compound	space group	system	functional	remark	¹⁷O HFC principal value A_ii (lowest in magnitude) [MHz]	¹⁷O HFC principal value A_ii (second largest in magnitude) [MHz]	¹⁷O A-tensor eigenvalue of largest magnitude [MHz]	core spin-polarisation contribution to A_iso(¹⁷O) [MHz]
monoclinic ZrO2	P2_1/c	Ti(Zr)-V(O) complex, charge +1, spin 1/2, on the O site with 3 Zr at a mean 2.09 Å, about C1 symmetry, nucleus: O with 1 Ti at 2.09 Å and 3 Zr at 2.16 to 2.30 Å, 2.09 Å from the atom with the most spin	DFT-HSE06	-	0.09	3.87	4.65	-0.64
monoclinic HfO2	-	Al(Hf)-Si(Hf) complex, charge 0, spin 1/2, about C1 symmetry, nucleus: O with 1 Si at 1.66 Å and 2 Hf at 2.19 to 2.71 Å, 2.13 Å from the atom with the most spin	DFT-HSE06	a lower, rearranged state exists	-8.69	-9.95	-190	51.0
MgO	Fm-3m	Li(Mg)-N(O) complex, charge +1, spin 1/2, about C1 symmetry, nucleus: O with 5 Mg at 2.02 to 2.07 Å and 1 Li at 2.30 Å, 2.73 Å from the atom with the most spin	DFT-HSE06	this charge is never the stable one	0.42	0.48	-12.8	3.40
theta-Al2O3	-	Mg(Al)-Si(Al) complex, charge +1, spin 1/2, on the Al site with 4 O at a mean 1.77 Å and the Al site with 6 O at a mean 1.93 Å, about C1 symmetry, nucleus: O with 2 Al at 1.83 to 1.96 Å and 1 Mg at 2.12 Å, with the most spin	DFT-HSE06	HSE06, which gave the structure, may spread the hole too far	70.7	71.1	-292	101
ZrHfO4	Pc	Mg(Hf)-V(O) complex, polar orthorhombic phase, Hf and Zr in alternate (001) planes, charge +1, spin 1/2, on the O site with 2 Hf and 1 Zr at a mean 2.11 Å, about C1 symmetry, nucleus: O with 2 Zr at 2.15 to 2.26 Å and 1 Mg at 2.21 Å, with the most spin	DFT-HSE06	this charge is never the stable one	77.2	78.8	-295	106